{"compound": "Hf6IrSn2", "space_group": "P-62m", "method": "DFT-r2SCAN", "mean atomic volume [Å³/atom]": 21.2}
{"compound": "C12H7CuN6O2", "space_group": "P2_1", "method": "r2SCAN+rVV10", "mean atomic volume [Å³/atom]": 11.3}
{"compound": "IrPt2Ge4", "space_group": "C2/m", "method": "DFT-r2SCAN", "mean atomic volume [Å³/atom]": 17.0}
{"compound": "CeIr2Zn20", "space_group": "Fd-3m", "method": "DFT-r2SCAN", "mean atomic volume [Å³/atom]": 15.3}
{"compound": "Rb2Ag2F5", "space_group": "P4/mmm", "method": "DFT-r2SCAN", "mean atomic volume [Å³/atom]": 18.0}
{"compound": "BaHgSiS4", "space_group": "Ama2", "method": "r2SCAN+rVV10", "mean atomic volume [Å³/atom]": 25.8}
{"compound": "CsSc(SO4)2", "space_group": "P-3m1", "method": "DFT-r2SCAN", "mean atomic volume [Å³/atom]": 17.1}
{"compound": "Ni2CuSi4", "space_group": "R-3m", "method": "DFT-r2SCAN", "mean atomic volume [Å³/atom]": 13.2}
{"compound": "ZrS2 (zirconium disulfide)", "space_group": "R-3m", "method": "r2SCAN+rVV10", "mean atomic volume [Å³/atom]": 23.1}
{"compound": "Y6Si5", "space_group": "Ibam", "method": "DFT-r2SCAN", "mean atomic volume [Å³/atom]": 23.8}
{"compound": "Sc8MnZn2", "space_group": "C2/m", "method": "DFT-r2SCAN", "mean atomic volume [Å³/atom]": 21.4}
{"compound": "ScTaAl", "space_group": "P4/nmm", "method": "DFT-r2SCAN", "mean atomic volume [Å³/atom]": 20.1}